compound; space group; system; functional; remark; result
α-cristobalite SiO2(101) with 2.4 OSiMe3 and 2.4 OH per nm²; -; reaction O-H* + SiMe3(NMe2) → O-SiMe3* + HNMe2 (first ligand exchange), 1.63 nm² cell; r2SCAN+rVV10; not checked against measurements; "adsorption energy before reaction (negative if bound) -0.52 eV; reaction energy from separated reactants to separated products -0.80 eV; ΔE_rxn from the separated reactants to the adsorbed products, prior to desorption -1.08 eV; desorption energy of the volatile product 0.28 eV"
wurtzite ZnO; P63mc; Au on Zn's site, charge -1, Au relaxed off the site, no free-carrier scattering, 1e20 defects/cm³, averaged over directions; r2SCAN + T-matrix and Boltzmann transport; "this method missed its lab check on dopants that give free carriers; the defect's scattering is probably a little low"; "suppression of the phonon thermal conductivity at 300 K 52 %; thermal resistivity increment ΔW (300 K) 22 m K/kW"
gaseous AuF3⁺; -; doublet, cation of: gold trifluoride; ωB97X-D3(BJ); -; zero-point energy 0.163 eV
amorphous InGaZnO4; -; O atom (bonded to 2 In and 1 Ga at 1.91 to 2.07 Å), defect-free, quenched sample 5; r2SCAN with semicore states; "such values missed their lab check; a learned potential made the glass"; ¹⁷O quadrupole coupling constant (C_Q) 6.12 MHz
O vacancy in the vicinity of the a-SiO2/a-La2O3 interface; -; 0.5 Å into the amorphous La2O3 from interface 1, total charge 0, reaction: the O vacancy + H2 → 2 H on its cations; r2SCAN + transition-state theory with a kT/h prefactor; "one path at one site in one model; not checked against measurements"; "log10 k_−1 (k_−1 in s⁻¹, reverse step, ZPE-corrected) at 125 °C 0.4; log10 k_−1 (k_−1 in s⁻¹, reverse step, ZPE-corrected) at 400 °C 5.7"
F interstitial in amorphous In-Zn-O (In:Zn = 1:2); -; site of a threefold-coordinated fluoride anion at charge -1, F bound to Zn at 1.98 and 2.03 Å and In at 2.22 Å, EF at the bottom of the conduction band, ½F2 reference; DFT-r2SCAN; "a learned potential made the glass; not checked against measurements; one site in one model"; formation energy of the defect in the -1 charge state -2.85 eV
gas-phase ion-pair formation e⁻ + AsH2(OMe) → AsH2⁻ + OCH3⁺ (rearranged) + e⁻; -; -; PBE0-D3(BJ)//ωB97X-D3(BJ); not checked against measurements; thermochemical reaction threshold ΔE(0 K) 8.85 eV
Nb4N3; I4/mmm; dissolved Cu, rich limits set by the pure elements or spontaneous vacancies, ignoring other compounds; PBEsol on r2SCAN geometries; "not checked against measurements; this route is in doubt"; "equilibrium interstitial diffusion activation energy Q in the Nb-rich limit, measured from its lowest-energy site 3.96 eV; equilibrium interstitial diffusion activation energy Q in the N-rich limit, measured from its lowest-energy site 6.00 eV"